Simulation summary

Task: estimate the PBE result for ordered In0.25Ga0.25Al0.5N in P3m1, no. 156.
Answer: lowest optical phonon at the zone centre (negative if imaginary) 82.85 cm⁻¹